| Formula | Symmetry | Theory | Remark | Result |
|---|---|---|---|---|
| SrBe2PAs | I4mm | r²SCAN | - | hole mass (harmonic mean over directions) 0.233 m_e; shear modulus (Hill average) 37.41 GPa; Young's modulus (Hill average) 95.34 GPa; elastic constant C11 175.0 GPa; elastic constant C12 11.87 GPa |
| MgCd2ZnS4 | P3m1 | r²SCAN | - | hole mass (harmonic mean over directions) 0.568 m_e |
| K6F4BrCl | C2/m | r2SCAN+D3(BJ) | doubtful | hole mass (harmonic mean over directions) 1.694 m_e |
| Ga6N5P | P31m | GGA-PBEsol | - | hole mass (harmonic mean over directions) 0.401 m_e; shear modulus (Hill average) 91.35 GPa; Young's modulus (Hill average) 230.4 GPa; elastic constant C11 291.7 GPa; elastic constant C12 106.7 GPa |
| La2SeF2Cl2 | R-3m | optB88-vdW | - | hole mass (harmonic mean over directions) 0.984 m_e |
| GaAl4As2Bi3 | I-4m2 | TM | doubtful: the gap is so narrow that the bands may be inverted | hole mass (harmonic mean over directions) 0.057 m_e |
| Li2Ga2SeTe3 | C2 | vdW-DF-cx | - | hole mass (harmonic mean over directions) 0.356 m_e |
| Na2Pt2P2SO7 | Cm | WC | doubtful | hole mass (harmonic mean over directions) 3.673 m_e |
| CdSnBr6 | R-3 | r2SCAN+rVV10 | - | hole mass (harmonic mean over directions) 0.804 m_e |
| Sc2InYN4 | R-3m | DFT-LDA | - | hole mass (harmonic mean over directions) 0.397 m_e |
| CsLuO2 | R-3m | SG4 | - | hole mass (harmonic mean over directions) 1.060 m_e |
| MgTa2O6 | Amm2 | r²SCAN | doubtful | hole mass (harmonic mean over directions) 3.234 m_e |